{"compound": "bare RuAl(110) surface", "system": "surface Ru atom (bonded to 6 Al and 4 Ru, and to F of the adsorbate; level with the adsorbate-free surface's top heavy atom) beside intact adsorbed MoF6, adsorbate coverage of 1.00 per nm²", "method": "RPBE ΔSCF on r²SCAN+rVV10 geometries", "remark": "its lab check passed, but had no case like this; partly dissociated, with a bond stretched by over 18%; its calibration, in a metal, may not carry over; at best metastable, as a reacted form is lower", "binding energy E_b of the ruthenium 3d5/2 level with respect to the Fermi energy after calibration to one experimental line [eV]": 278.65}
{"compound": "W(CO)4⁻ formation through loss of neutral PH3 in DEA to gaseous W(CO)4(PH3)", "method": "r²SCAN-D4//ωB97X-D3(BJ)", "remark": "not checked against measurements", "reaction threshold energy from thermochemistry at 0 K [eV]": -0.53}
{"compound": "interstitial H in amorphous In-Ga-Zn oxide (In:Ga:Zn = 5:1:3)", "system": "charge -1, with H bonded to Zn at 1.62 Å, In at 1.89 Å, and 2.71 Å from the nearest O", "method": "r2SCAN", "remark": "a learned potential made the glass; this method's wavenumbers just missed their lab check", "wavenumber of the stiffest harmonic H mode [cm⁻¹]": 1788, "q_Bader(H) [e]": -0.43}
{"compound": "Ta(CO)4/Al3Ta(110) (Al-terminated)", "method": "r²SCAN+rVV10//rev-vdW-DF2", "remark": "the same calculation in rev-vdW-DF2 missed its lab check", "formation energy ΔE_f with respect to solid tantalum and gaseous CH4, H2O and H2 [eV]": 7.15}
{"compound": "barium-doped HfO2, antipolar orthorhombic phase (Pbca), 3.12% of cation sites doped, 1.56% of oxygen sites vacant as compensation", "system": "epitaxially strained to the (111) plane of the polar phase at -1% biaxial strain, in its own lowest-energy orientation, single Hf31BaO63 SQS", "method": "HSE06 on r²SCAN+rVV10 geometries", "remark": "not checked against measurements", "relative energy (polar Pca2_1 film = 0) [meV per formula unit]": -22.6}
{"compound": "free-standing (112) slab of tetragonal (P42/nmc) HfO2 with 8 cation layers", "system": "top and bottom surfaces each with 3 H2O added per 36 Å², Miller indices of the 3.6 × 3.6 × 5.2 Å cell", "method": "one-shot HSE06 on r²SCAN+rVV10 orbitals and geometries", "remark": "not checked against measurements; it may have no barrier to the lower form; only metastable", "energy above the monoclinic bulk (space group P21/c), with H2O referenced to the free molecule at 0 K [meV per cation]": 100.7}
{"compound": "gas-phase reaction CH3NCHC(CH2)OH → CH2CCHNCH2 + H2O", "method": "CCSD(T)//PBE0-D3(BJ)", "remark": "the same calculation in ωB97M-V missed its lab check on main-group barriers", "ΔH‡_298 (single step) [kJ mol⁻¹]": 353.1}
{"compound": "low-density a-InGaZnO4 (ρ = 5.24 g/cm³)", "system": "O atom (bonded to 2 Ga and 1 Zn at 1.83 to 1.98 Å), undefected host, quenched structure no. 7", "method": "LAK on r²SCAN geometries", "remark": "such values missed their lab check; a learned potential made the glass", "C_Q(¹⁷O) [MHz]": 5.29}
{"compound": "dissociation of adsorbed SiH3OCH3 into adsorbed CH3O and SiH3 on the Si-terminated NbSi2(10-12) surface", "method": "rev-vdW-DF2", "remark": "the barrier may be too low, as DFT didn't follow the whole path", "O–Si distance in the transition state, breaking bond [angstrom]": 2.59, "imaginary frequency of the transition state (magnitude, rigid slab) [cm⁻¹]": 61, "Q_ads^TS (Bader, net) [e]": -0.99, "E_ZPE(TS) − E_ZPE(IS) [eV]": -0.05}
{"compound": "polar orthorhombic HfO2 (space group 29) with cation-site Sr at 3.12% and compensating O vacancies on 1.56% of the O sublattice", "system": "one Hf31SrO63 quasi-random supercell as a single-domain (001) film, equibiaxial strain of +2%, Voigt axes set with 1 on the long axis and 3 on the polarization vector counted from the fluorite structure", "method": "r²SCAN+rVV10", "frozen-ion piezoelectric stress coefficient e33 [C/m2]": 0.53, "relaxed-ion minus clamped-ion piezoelectric constant e33 [C/m2]": -2.59, "clamped-ion elastic stiffness constant c33 [GPa]": 422}
{"compound": "gaseous CuCl(C2Me2)", "system": "name: (2-butyne)chlorocopper", "method": "ωB97M-V//ωB97X-D3(BJ)", "C 2p contribution to the orbital occupied by the extra electron at the optimized anion geometry [%]": 62, "Cu 4s contribution to the orbital occupied by the extra electron at the optimized anion geometry [%]": 15, "C 2s contribution to the orbital occupied by the extra electron at the optimized anion geometry [%]": 7, "H 1s contribution to the orbital occupied by the extra electron at the optimized anion geometry [%]": 7, "added-electron orbital character not attributable to occupied free-atom shells (geometry-optimized anion) [%]": 6, "root-mean-square (RMS) radius of the orbital occupied by the extra electron in the geometry-optimized anion [angstrom]": 2.0}
{"compound": "zinc-blende InP", "system": "substitutional Ru impurity at the In site (Ru_In), 1E20 defects/cc, defect charge +1, free-carrier scattering off", "method": "HSE06 (partly with r²SCAN force constants) + T-matrix and Boltzmann transport", "remark": "the same calculation in r2SCAN missed its lab check on dopants that give free carriers; the defect's scattering is probably a little low; from a small supercell, whose images affect the defect strongly", "average phonon-defect relaxation rate 1/τ at 0.5 THz, force-constant change only [ns⁻¹]": 0.0070, "average phonon-defect relaxation rate 1/τ at 1 THz, force-constant change only [ns⁻¹]": 0.25, "average phonon-defect relaxation rate 1/τ at 1.5 THz, force-constant change only [ns⁻¹]": 5.0, "average phonon-defect relaxation rate 1/τ at 2 THz, force-constant change only [ns⁻¹]": 30, "average phonon-defect relaxation rate 1/τ at 3 THz, force-constant change only [ns⁻¹]": 36}